According to ωB97X-D3(BJ), the Al(CH$_{3}$)$_{2}$Cl···SiCl$_{2}$ reactant complex on the gas-phase insertion pathway to Al(SiCl$_{2}$CH$_{3}$)(CH$_{3}$)Cl (singlet spin state) has an interatomic distance R(Al-C) for the bond cleaved during the reaction of 1.94 angstrom, a Mayer bond order (MBO) of the Al–C bond cleaved during the reaction of 1.12, a distance between the Al and Si atoms that become bonded in the reaction of 3.29 angstrom, an Al-Si Mayer bond order (bond formed by the reaction) of 0.02, a distance between the Si and C atoms that become bonded in the reaction of 4.31 angstrom and a Si-C Mayer bond order (bond formed by the reaction) of 0.00.
At the r²SCAN level, interstitial H in amorphous In-Ga-Zn oxide (In:Ga:Zn = 1:2:1) (charge -1, with H bonded to In at 1.78 Å, and 2.58 Å from the nearest O) (remark: a learned potential made the glass; this method's wavenumbers just missed their lab check) shows a wavenumber of the stiffest harmonic H mode of 1543 1/cm and a Bader charge of H of -0.40 e.
At the transition-state theory on ωB97M-V//PBE0-D3(BJ) level, the gas-phase reaction WMe6 + NH3 → WMe5(NH2) + CH4 (remark: not checked against measurements; the barrier from the reactants' complex may be much higher) shows a log10 of the pseudo-first-order rate coefficient (s⁻¹) at 200 °C under 100 Pa of the co-reactant of -5.4, a log10 of the pseudo-first-order rate coefficient (s⁻¹) at 300 °C under 100 Pa of the co-reactant of -4.1 and a log10 of the pseudo-first-order rate coefficient (s⁻¹) at 400 °C under 100 Pa of the co-reactant of -3.2.
According to PBEsol + non-self-consistent spin-orbit coupling on rescaled r2SCAN geometries, an isolated 0.45 nm thick (100) slab of AlIr (Pm$\bar{3}$m) (thickness 3 atomic layers, two Al-terminated surfaces, T = 300 K, I ∥ [010]) (remark: not checked against measurements) has a G$_{ball}$/W of 5.51 G₀/nm, a ballistic Landauer conductance per cross-sectional area G/A of 0.951 ×10¹⁵ S/m², a (G$_{bal}$/A)/(G$_{bal}$/A)_bulk of 2.92 and a relative conductivity σ/σ$_{bulk}$ (constant-τ approximation, same τ for both) of 1.79.
According to r2SCAN+rVV10, one Y atom on a free-standing trigonal-prismatic (1H) WS$_{2}$ monolayer lacking one S atom in the upper face and the S atom directly beneath it (saddle-point geometry for through-sheet diffusion) has an out-of-plane distance from the centre plane of the sheet of 0.86 angstrom, a Bader charge of Y of 1.52 e, an Y magnetic moment (Hirshfeld) of 0.04 Bohr magnetons, a total magnetization of 1 Bohr magnetons, a shortest Y-S distance of 2.67 angstrom and a shortest Y-W distance of 2.68 angstrom.
According to r2SCAN-D4//ωB97X-D3(BJ), the gas-phase dissociation Ru(CO)(NH3) → Ru(NH3) + CO (remark: not checked against measurements; a ground state's spin is unsure) has a 0 K bond dissociation energy of 3.22 eV.
According to transition-state theory on HSE06-D3(BJ)//r2SCAN+rVV10, the reaction Si-H* + Hf(MeCp)2Me(OMe) → Si-Hf(MeCp)2Me* + MeOH (Hf(MeCp)2Me(OMe) = methoxo(methyl)bis(methylcyclopentadienyl)hafnium) on H-capped silicon (100)-(2×1) surface, one H on each atom of the dimers (surface cell area 1.18 nm², p = 10 Pa) (remark: r2SCAN+rVV10 missed its lab check on sticking probabilities; a lower path may exist; the saddle may be that of another motion; with estimated vibrations) has a log10 of the net rate per site in s⁻¹ at 150 °C, ignoring competing reactions of -9.8, a log10 of the net rate per site in s⁻¹ at 250 °C, ignoring competing reactions of -8.5, a log10 of the net rate per site in s⁻¹ at 350 °C, ignoring competing reactions of -7.7 and a log10 of the net rate per site in s⁻¹ at 450 °C, ignoring competing reactions of -7.0.
According to LDA, perovskite SrHfO$_{3}$ with 6 Sr replaced by Ca in a supercell of 8 formula units (stress-free P21/m structure, one SQS configuration) (remark: not checked against measurements) has a calculated energy gap of 4.3 eV.
At the transition-state theory on rev-vdW-DF2//r2SCAN+rVV10 level, the reaction C6H17N2Si* + NH3 → SiMe2(NMe2)2 + NH2* at a full inhibitor layer of bis(dimethylamino)dimethylsilane (bound by SiMe2(NMe2)2 → SiC6H17N2* + ½ H2; 1.9 per nm²) on clean Ru(0001) (surface cell area 1.57 nm², p = 10 Pa) (remark: r2SCAN+rVV10 missed its lab check on layers' densities and losses; the loss may only thin the layer; the reference surface relaxed to a lower form) shows a log10 of the net rate per site in s⁻¹ at 150 °C, ignoring competing reactions of -6.0, a log10 of the net rate per site in s⁻¹ at 250 °C, ignoring competing reactions of -4.6, a log10 of the net rate per site in s⁻¹ at 350 °C, ignoring competing reactions of -3.7 and a log10 of the net rate per site in s⁻¹ at 450 °C, ignoring competing reactions of -2.9.
At the r2SCAN ΔSCF on r2SCAN+rVV10 geometries level, a C atom (in C4H12HfO4; bonded to 3 H and O; C-O 1.40 Å; one of 3 alike) of reacted Hf(OMe)4 (inserted into a surface Ge-Si bond) on hydrogen-passivated Si$_{0.5}$Ge$_{0.5}$(100)-2×1 surface (one H on each dimer atom) (at a coverage of 0.82/nm²) (remark: not checked against measurements; one random arrangement of the alloy; other products may be lower) shows an E$_{b}$(C 1s) − E$_{b}$(1s of C bonded to 3 H and O in gaseous Hf(OMe)4) of -0.78 eV, an initial-state part of the C 1s shift (relative to C bonded to 3 H and O in gaseous Hf(OMe)4) of 0.67 eV and a final-state (screening) part of the C 1s shift (relative to C bonded to 3 H and O in gaseous Hf(OMe)4) of -1.45 eV.
At the ωB97M-V//ωB97X-D3(BJ) level, electron-impact ion-pair formation from gas-phase GaCl$_{2}$ giving GaCl⁺ and Cl⁻ (remark: not checked against measurements) shows a 0 K thermochemical limit for the reaction of 8.31 eV.
At the PBE0-D3(BJ)//ωB97X-D3(BJ) level, the gas-phase dissociative electron attachment e⁻ + RhCl2Br → RhClBr⁻ + Cl (remark: not checked against measurements; a ground state's spin is unsure) shows a 0 K thermochemical limit for the reaction of -1.16 eV.